Calculated properties

vdW-DF-cx gives NaTaNbSe4 in P3m1, #156 a cell volume per atom of 21.6 Å^3/atom.